[DFT-r2SCAN] Y-doped ZnO (P63mc, 6.25% of Zn sites substituted, 2.6×10²¹ cm⁻³), periodic dopants in the neutral charge state, lattice vectors of the r2SCAN-relaxed undoped host, spin-orbit effects omitted (remark: the same calculation in HSE06 missed its lab check): theoretical E_g(charged) − E_g(neutral) for the undoped host with as many extra electrons in jellium = -0.057 eV, absorption-edge upshift ΔE (undoped host + jellium, same electron concentration n) = 1.958 eV, optical mass of the pristine host at the same free-electron density with compensating jellium = 0.583 m_0, unscreened plasma frequency of the undoped host with the same number of electrons in a jellium background = 2.50 eV
[transition-state theory on optB88-vdW//r²SCAN+rVV10 (no better than guessing on published processes)] bare W(110) vs. a-SiO2 (4.1 OH/nm²), initial uptake of (cyclopentadienyl)tris(dimethylamido)hafnium after the inhibitor 1,2,4-triazole (100 Pa; a full layer wherever it stays), precursor supplied at 10 Pa (remark: r2SCAN+rVV10 missed its lab check on sticking probabilities; first steps on ideal surfaces, not a film's selectivity; one patch of a glass that a learned potential made; the slab has a lower form; this approach missed its lab check on selectivity; uptake on W(110) is rough): log10 of the uptake selectivity for W(110) over SiO2 (ratio of rates) at 250 °C = -6.1
[r²SCAN+rVV10] 2×1-reconstructed Si0.5Ge0.5(100) surface, one H per dimer atom, etch step (*Ge)GeF3 + HF(g) → *GeH + GeF4(g) (HF breaking the last Ge-Ge back bond; once the site has reacted with 2 HF), 1.22 nm² supercell (remark: one random arrangement of the alloy): Ge-F separation at the saddle point (bond formed in the reaction) = 1.96 angstrom, Ge-H separation at the saddle point (bond formed in the reaction) = 1.80 angstrom, fluorine-hydrogen distance in the transition-state geometry, for the bond that breaks = 1.30 angstrom, Ge-Ge distance at the transition state, a bond that the reaction breaks = 2.78 angstrom, lower-bound estimate of the imaginary harmonic frequency at the transition state = 1077 cm⁻¹
[PBE0-D3(BJ)//ωB97X-D3(BJ)] gaseous Cu(NEtMe), name: (ethylmethylamido)copper (remark: not checked against measurements): vertical ionization potential = 6.81 eV, adiabatic ionization potential = 6.55 eV, electron affinity at the fixed neutral geometry = 0.77 eV, EA (adiabatic) = 0.86 eV, vertical detachment energy of the anion = 0.96 eV
[RPBE] WC (P-6m2), WC structure, under uniaxial tensile stress along [2-1-10]: true stress σ at a tensile strain of 15% = 54.0 GPa, true stress σ at a tensile strain of 17.5% = 57.8 GPa, true stress σ at a tensile strain of 20% = 60.4 GPa, true stress σ at a tensile strain of 22.5% = 62.0 GPa, true stress σ at a tensile strain of 25% = 62.1 GPa, true stress σ at a tensile strain of 27.5% = 61.8 GPa
[HSE06 ΔSCF on r²SCAN geometries] GaP, Ga_i defect, charge +1, atom: P with 5 Ga at 2.37 to 2.75 Å, 2.8 Å from the defect (remark: such values missed their lab check, which had only other elements): P 2p binding energy shift with respect to the pristine bulk = 0.40 eV
[r²SCAN+rVV10] Ga(NMe2)3 adsorbed on α-cristobalite SiO2(101) with 4.9 single silanols per nm², associative (non-dissociative) adsorption at 0.61 nm⁻² (remark: at best metastable, as a reacted form is lower in r2SCAN+rVV10): Bader charge on the adsorbate (net, positive for electron loss) = 0.15 e, E_vac(after adsorption) − E_vac(before adsorption) = -0.67 eV
[CCSD(T)//ωB97X-D3(BJ)] the gas-phase dissociation Al(MeCp) → Al + MeCp (remark: not checked against measurements): BDE(0 K) = 3.94 eV
[HISS] interstitial O near the interface of amorphous HfO2 on amorphous In3GaZn2O8, 2.8 Å into the amorphous HfO2 from interface 1, bonded to 3 Hf + 1 O at charge +2, bonded to 3 Hf at charge -2 (remark: one site in one model; includes a wider rearrangement of the stack; the defect moves or rebonds away from this site; the same calculation in HSE06 missed its lab check): (0/-2) charge transition level above the VBM of amorphous In3GaZn2O8 = 1.58 eV
[r²SCAN+rVV10] freestanding anatase (I41/amd) TiO2 (101) slab with 4 cation layers, bare slab subjected to a biaxial strain of +2% (remark: not checked against measurements; these methods wrongly put other TiO2 phases below rutile): energy relative to the bulk rutile (P42/mnm) phase without strain = 297.2 meV per cation, energy of the equally strained crystal that it was cut from relative to the bulk rutile (P42/mnm) phase without strain = 20.8 meV per cation
[ωB97M-V/C-PCM//B3LYP-D4 with no outer waters] reaction [Ag(H2O)5]⁺ + C2H3O2⁻ ⇌ [Ag(C2H3O2)(H2O)2] + 3 H2O in aqueous solution, ligand, in any protonation state: acetate (remark: the same calculation in ωB97M-V/SMD missed its lab check; a structure keeps a stray imaginary mode): common logarithm of the equilibrium binding constant at 25 °C = 6.2
[DFT-r2SCAN] a-In–Ga–Zn–O with cation ratio In:Ga:Zn = 4:1:1, O atom (bonded to 2 In and 1 Ga; 3.73 Å from the defect) at interstitial H (charge -1; as a hydroxyl; nearest metals Ga at 2.4 Å, In at 2.6 Å, In at 2.7 Å, In at 2.8 Å and In at 3.2 Å) (remark: not checked against measurements; a learned potential made the glass; metals trap two of the electrons, and in HSE06 such forms are almost never as stable as charge +1; includes a lasting rearrangement of the glass; without the cell's charged background, about 0.2 eV higher per unit of positive charge; with the core hole its sign may differ): O 1s binding energy shift without final-state effects, relative to the O average in the defect-free film = -0.14 eV, ΔE_B(O 1s, initial state) with respect to the same site in the defect-free cell = 0.10 eV